First-principles data

La₂Pt₃NiIn₂ (P3m1), point defect In(Ni)⁰, 32 atoms per supercell
functional: HSE12s
density of states within about 0.4 eV of the Fermi level: 0.452 states/eV per atom

LiC₂HO₂ (P1̄), (010) slab, 14.1 Å slab
functional: HSE06@PBE
computed smallest direct gap: 4.523 eV

FeNi₂, film, in (001) orientation,, thickness ≈ 9 Å, Co substituted for the outermost Fe
functional: HSE06
work function: 4.3 eV

NbSn₂ (I4/mmm), (100) slab, 9.1 Å slab
functional: vdW-DF2
density of states within about 0.2 eV of the Fermi level: 0.850 states/eV per atom

Hg2Zn2SeTe3 (P3m1), (11-20) surface, 6.6 Å film
functional: HSE06
remark: doubtful: it includes the strain energy of another functional's geometry
surface energy: 0.2 J/m²

Na2ZnFeF6 (Amm2)
functional: PBEsol
largest spin moment on one atom: 3.642 μB

SnZnS₂ (Cm), ultrathin sheet, 2-layer
functional: rev-vdW-DF2
remark: doubtful
electron affinity: 4.4 eV

Ni₂InSn₂, film, in (100) orientation,, ~9 Å thick ({100} of the parent tetragonal lattice), outermost Sn replaced by Si
functional: HSE06
work function: 4.7 eV

Ge₂Sb₄STe₇ (Cm), point defect V(Te)⁰ (site 3 of 7), relative to the pure elements, supercell of 42 atoms
functional: LDA
remark: doubtful: it includes the strain energy of another functional's geometry
defect formation energy: 1.6 eV

HfMoGe (P31m), point defect V(Ge)⁰ (next to 6 Hf and 3 Mo), 27 atoms per supercell
functional: r2SCAN
density of states within about 0.4 eV of the Fermi level: 0.740 states/eV per atom

Co₃Al₄ (R3̄m), (0001) slab, 6.4 Å slab
functional: PBEsol+DMFT
largest lasting moment of a d shell in the paramagnet: 0.146 μB
largest instantaneous moment of a d shell: 1.323 μB
mass enhancement of the quasiparticles: 1.245

HCoO₂ (R3̄m)
functional: HSE06
computed smallest direct gap: 4.194 eV

BaIr2Sn2 (Cmme), Ga substituting for Sn (4-fold site), 1 in 12
functional: AM05
remark: doubtful: it includes the strain energy of another functional's geometry
substitution energy: 0.1 eV

HfTiSe₄ (P2/m)
functional: r2SCAN+D3(BJ)
density: 6.391 g/cm³
mean distance to the nearest neighbour: 2.585 Å
mean distance from Hf to its 6 nearest neighbours: 2.642 Å
mean distance from Ti to its 6 nearest neighbours: 2.573 Å

Ti₂Rh₉Cu (P4/mmm)
functional: optPBE-vdW
density of states within about 0.4 eV of the Fermi level: 0.944 states/eV per atom

La3PSe2 (C2/m)
functional: r2SCAN
volume: 28 Å³ per atom

InAsO₄ (Cmcm), point defect V(In)⁰, 36 atoms per supercell
functional: PBEsol
net spin moment of the cell: 1.01 μB
largest spin moment on one atom: 0.510 μB

BaScCuSe₃ (P2₁/m)
functional: r2SCAN+D3(BJ)+SOC
remark: doubtful: it includes the strain energy of another functional's geometry
energy of formation: -1.7 eV per atom

CsKS (P4/nmm), (100) surface, 12.6 Å film
functional: r2SCAN
electron affinity: 0.9 eV

LaVO₄ (I4₁/a), (001) slab, 11.9 Å slab
functional: r2SCAN+SOC
electron affinity: 3.7 eV

CaCuBi (F4̄3m), (110) slab, 7.0 Å slab
functional: SOGGA
ionization potential: 3.8 eV

Ta₄IrCo (P4/mcc)
functional: r2SCAN
density of states within about 0.4 eV of the Fermi level: 0.820 states/eV per atom

SrCaAu₂Zn₂ (P3̄m1), (112̄0) slab, 9.0 Å slab
functional: LDA
work function: 2.6 eV

ZrCu₆Ga₆ (C2/m), point defect Cu(Ga)⁰ (site 3 of 3), 26 atoms per supercell
functional: r2SCAN
largest shift of a host atom: 0.140 Å